DFT results

Formula	Functional	Remark	BDE(0 K) [eV]
Br atom loss from gaseous TeBr2 to form TeBr	CCSD(T)//ωB97X-D3(BJ)	not checked against measurements	1.99
Cl atom loss from gaseous HfClBr3 to form HfBr3	B2GP-PLYP-D3(BJ)//ωB97X-D3(BJ)	not checked against measurements	5.26